crystal; space group; system; functional; remark; result; lab value
PtS2; Pnnm, No. 58; (001) facet, 9.2 Å thick layer; revPBE; -; vacuum work function 4.86 eV; -
CaO; -; (110) facet, 13.7 Å thick layer; PBE0@PBE; -; electron affinity χ 0.95 eV; CaO (Fm-3m): electron affinity = 0.8 eV (approximate)
AlCu2Ni; F-43m, No. 216; (110) facet, 4.0 Å thick layer; DFT (PBEsol); -; density of states within about 0.2 eV of the Fermi energy 0.499 states/eV per atom; -
Hf4CN3; C2/m; -; SCAN; -; density of states within about 0.4 eV of the Fermi energy 0.251 states/eV per atom; -
D023 Al3Hf; -; (100) facet, 4.0 Å thick layer; r²SCAN+rVV10; -; vacuum work function 4.06 eV; -
AlAs5GaIn3; R3m, No. 160; -; TPSS; doubtful: so small a gap may close between the k-points; calculated E_gap 0.08 eV; -
MgGeO3; C2/m; -; DFT (PBEsol); -; "lattice parameter a 11.04 Å; unit-cell parameter b 2.949 Å; length of lattice vector c 6.456 Å; crystal density 4.747 g cm⁻³; mean NN distance 1.869 Å; β (conventional cell) 105.3 deg"; MgGeO3 (ilmenite, R-3): density = 4.97 g/cm³
tetragonal rutile O2Sn; -; (110) facet, 10.1 Å thick layer; RPBE; -; calculated E_gap 0.86 eV; O2Sn (P42/mnm): band gap = 3.6 eV (n-type)